Simulation summary

- cubic tin [Fm-3m], uniaxial ε_[111] = +2.4%, ε⊥ = 0: DFT (PBEsol) mean distance to the nearest neighbour 3.351 Å, shortest distance from Sn to its first shell of neighbours 3.351 Å, longest distance from Sn to its first shell of neighbours 3.405 Å
- PbMnCl6 [Pmma]: vdW-DF-cx calculated band gap 0.00 eV
- rhombohedral Bi2Te2S [R-3m], (0001) biaxial strain, ε = -0.8%: PBE+D3(BJ) lattice constant a 4.208 Å, lattice constant c 29.58 Å, density 7.745 g/cm³, mean distance to the nearest neighbour 3.000 Å, shortest distance from Bi to its first shell of neighbours 2.982 Å, longest distance from Bi to its first shell of neighbours 3.028 Å [observed: unstrained Bi2Te2S (tetradymite, R-3m): a = 4.238, c = 29.589 Å, density 7.332 g/cm³ (natural mineral)]
- monoclinic ordered Hf0.5Ti0.5O2 [Cm], under uniaxial strain of -2% in the [010] direction: DFT (PBE) (remark: doubtful) electron effective mass 3.59 m_e
- SnSi3 [Fmm2], +3% uniaxial strain along [001], other dimensions held: PET-MAD-S 1.6 (machine-learned potential) (remark: without LO-TO splitting) highest zone-center phonon 446 cm-1
- trigonal TaSi2C3 [P3m1], (0001) biaxial strain, ε = -1.6%: rSCAN density of states within about 0.4 eV of the Fermi level 0.198 states/eV per atom
- hexagonal lithium bismuthide [P63/mmc], uniaxial ε_[11-20] = +2.4%, ε⊥ = 0: PET-OMat-S (machine-learned potential) (remark: without LO-TO splitting) highest zone-center phonon 388 cm-1
- NiAuIn2 [P2/m]: MACE-MPA-0 (machine-learned potential) formation energy -0.15 eV/atom